Computed values

r²SCAN gives beryllium impurity atoms dissolved in TaN (space group P-62m, no. 189) (rich limits from the elemental reference phases or the onset of spontaneous vacancy formation, neglecting secondary compound phases) (remark: this method missed its lab check; may not be converged with the cell's size; this route is in doubt) an equilibrium activation energy for diffusion by the Ta vacancy mechanism, relative to its most stable site (Ta-rich limit) of 7.09 eV and a Q (V_Ta mechanism, equilibrium, N-rich, from the most stable site) of 4.39 eV.